Task: estimate the LAK ΔSCF on r²SCAN geometries result for a Ga atom (with a share of the trapped electrons; neighbours O at 1.88, 1.94 and 1.97 Å; nearest metal Zn at 2.44 Å; 1.76 Å from the defect) at an O vacancy (charge 0; the missing O was bonded to 1 In, 1 Ga and 2 Zn; nearest metals Zn at 1.7 Å, Ga at 1.8 Å, Zn at 2.3 Å, In at 2.4 Å and Zn at 2.9 Å) in amorphous InGaZnO4 (cooled at 3 K/ps) (remark: not checked against measurements; a learned potential made the glass).
Answer: core-level Ga 2p binding-energy shift (relative to its element's mean in the defect-free film) -0.20 eV